Calculated properties

crystal; symmetry; system; functional; remark; result
interstitial O at the Σ5 (210)[001] symmetric tilt grain boundary in CsCl-type RuAl; -; 2.51 solute atoms per nm²; PBEsol + Landauer transport; "the same calculation in r2SCAN missed its lab check on pure metals' clean boundaries; may not be converged"; "solute contribution to the specific grain boundary resistance 0.18 fΩ m²; RA product 1.88 fΩ m²; mean electron reflection probability 71.6 %; G/A (Landauer) 0.3806 ×10¹⁵ S/m²"
an isolated pair of neutral As and Y atoms; -; lowest electronic state found, positive if the Y end is positive; scalar-relativistic r2SCAN; -; dipole moment at a separation of 2.2 Å 6.36 D
H/Ge(110) (H-capped everywhere but the reacting site); -; band of the scissor of AsH2 bonded to Ge (one mode per cell) at the reacting site after the step AsH3(g) → AsH2* + H* (at two bonded surface atoms (bare Ge and bare Ge)), slab model with a cell area of 1.4 nm²; rev-vdW-DF2; "not checked against measurements; the product may have lower forms"; IR band intensity per simulation cell (electric field along the surface normal) 0.1 km/mol
low-density amorphous InGaZnO4 (5.24 g/cm³); -; "10 O atoms (those within 4 Å of the defect) at an O vacancy holding one H (charge +1; as H on metal; the missing O was bonded to 2 In and 2 Zn; nearest metals Zn at 1.7 Å, In at 2.3 Å, Zn at 2.4 Å, In at 2.8 Å and Zn at 4.3 Å)"; r2SCAN meta-GGA; "not checked against measurements; a learned potential made the glass; includes a lasting rearrangement of the glass; without the cell's charged background, about 0.2 eV higher per unit of positive charge"; average O 1s XPS binding-energy shift (initial-state approximation, referenced to the same atoms without the defect) -0.38 eV
CH3NH2* → CH3* + NH2* on Co(0001); -; -; optB88-vdW//rev-vdW-DF2; not checked against measurements; energy change of the surface reaction, each species adsorbed on its own -0.11 eV
amorphous In-Ga-Zn oxide (In:Ga:Zn = 10:1:1); -; "In atom (bonded to 5 O; 2.98 Å from the defect) at interstitial H (charge -1; as a hydroxyl; nearest metals In at 2.6 Å, In at 2.6 Å, In at 2.8 Å, In at 2.9 Å and In at 3.0 Å)"; HSE06 on r2SCAN geometries; "such values missed their lab check, which had only other elements; a learned potential made the glass; it may ionize in a larger cell; metals trap two of the electrons, and in HSE06 such forms are almost never as stable as charge +1; includes a lasting rearrangement of the glass"; ¹¹⁵In quadrupole coupling C_Q (eQV_zz/h) 242 MHz
bare (111)-oriented iridium surface; -; "F atom (bonded to Si; one of 2 alike) of intact adsorbed SiF2, at a coverage of 0.98/nm²"; r2SCAN on r2SCAN+rVV10 geometries; -; "F Bader charge (ground state) -0.84 e; final-state Bader charge of F, including the core-hole charge -0.06 e; extra electrons in the adsorbate's Bader volumes with the core hole relative to the ground state (overestimate of charge transfer) 0.79"
gas-phase dissociative ionization e⁻ + CF3COMe → CF3CO + CH3⁺ + 2 e⁻; -; parent molecule: 1,1,1-trifluoroacetone; ωB97M-V//ωB97X-D3(BJ); -; thermochemical threshold E_th(0 K) 13.56 eV
outward hopping of O at the Al termination of Al3Ti(110); -; 1.4 oxygen atoms per square nanometer, reaching the best surface site from the best buried site no deeper than 2.15 Å; rev-vdW-DF2; not checked against measurements; "overall energy barrier without zero-point correction 0.33 eV; ZPE(TS) − ZPE(IS) -0.01 eV; kinetic prefactor (300 °C) 4.9e+12 s⁻¹"
NbAl3; I4/mmm, no. 139; (001) surface plane, outer planes as cut: AlNb/Al2/AlNb/Al2 at depths of 0.0/2.2/4.3/6.5 Å, axes: 3.8 × 3.8 × 8.6 Å; RPBE//rev-vdW-DF2; not checked against measurements; E_vac − E_F 4.32 eV
bare (110)-oriented tungsten surface; -; "surface W atom (bonded to 10 W, and to C and Ru of the adsorbate; 0.1 Å above the adsorbate-free surface's top heavy atom) beside the adsorbed product of the step Ru(dmbd)(CO)3 → Ru(dmbd)(CO)2* + CO* (dmbd = 2,3-dimethylbutadiene), at a coverage of 0.88/nm²"; r2SCAN on r2SCAN+rVV10 geometries; the product may have lower forms; "W Bader charge (ground state) 0.43 e; final-state Bader charge of W, including the core-hole charge -0.16 e"
ferroelectric o-phase (Pca21) Hf0.5Zr0.5O2 (001) layer between two grounded Ti-terminated TiN (111) contacts; -; 8 cation planes thick, ordered alloy, rock-salt TiN strained to fit the film, abrupt single-domain model, polarization counted from cubic fluorite, polarized from bottom to top, with one O vacancy between cation planes 3 and 4 from the bottom, on a site that is threefold in the bulk, one per 79 Å², neutral cell, planes counted from the interface that the polarization points away from; r2SCAN+rVV10; "not checked against measurements; the film became distorted at an interface"; "local density of states at the Fermi energy in cation plane 1 0.24 per eV per cation; local density of states at the Fermi energy in cation plane 2 0.014 per eV per cation; local density of states at the Fermi energy in cation plane 3 0.0023 per eV per cation; local density of states at the Fermi energy in cation plane 4 0.00052 per eV per cation; local density of states at the Fermi energy in cation plane 5 0.0012 per eV per cation; local density of states at the Fermi energy in cation plane 6 0.015 per eV per cation"
substrate-free HfO2 film 6 cation layers thick, cut parallel to the (100) plane of the monoclinic P21/c crystal; -; 3 H2O(ads) per side per cell, cell area 27 Å²; r2SCAN+rVV10; "not checked against measurements; some molecules are loosely bound and turn easily; sensitive to the arrangement of H"; "average bond length of 4-fold coordinated O at the surface with the lower vacuum level 2.17 Å; average net charge from Bader partitioning for oxygen bonded to 4 cations at the surface with the lower vacuum energy level -1.34 e; average bond length of OH bonded to 1 cation on the surface with the lower vacuum level 2.02 Å; average net Bader charge of OH with 1 cation neighbor at the lower-vacuum-level surface -0.66 e; average bond length d of OH with 2 cation neighbors on the lower-vacuum-level side 2.12 Å; mean net charge per OH from Bader analysis (bound to 2 cations, lower-vacuum-level face) -0.67 e"
isolated neutral Ca–As atom pair; -; lowest-energy state found, ratio of the interatomic potential to the unscreened nuclear repulsion; scalar-relativistic r2SCAN; not checked against measurements; "Coulomb screening function at an internuclear distance of 0.2 Å 0.253; Coulomb screening function at an internuclear distance of 0.25 Å 0.192; Coulomb screening function at an internuclear distance of 0.3 Å 0.150; Coulomb screening function at an internuclear distance of 0.35 Å 0.120; Coulomb screening function at an internuclear distance of 0.4 Å 0.0985; Coulomb screening function at an internuclear distance of 0.45 Å 0.0801"
AlN; P6_3mc, no. 186; periodically ordered alloy containing 1 Be_Al per 8 Al lattice sites, B4 parent lattice, cell formula Al7BeN8, cell symmetry P3m1, total charge 0, tensile axis [0001], uniaxial stress conditions; HSE06 on r2SCAN geometries; on a coarse k-mesh that may miss the band edges; energy gap E_g at the strain where the r2SCAN stress is largest (top of the filled states to bottom of the empty states, vanishing if the solute adds free electrons or holes) 0.00 eV
isolated neutral Mo–Ru atom pair; -; lowest potential curve found, separated-atom asymptote set to zero; scalar-relativistic r2SCAN; not checked against measurements; "V(r = 0.3 Å) 10916.3 eV; V(r = 0.35 Å) 7467.5 eV; V(r = 0.4 Å) 5237.3 eV; V(r = 0.45 Å) 3679.3 eV; V(r = 0.5 Å) 2667.8 eV; V(r = 0.6 Å) 1512.8 eV"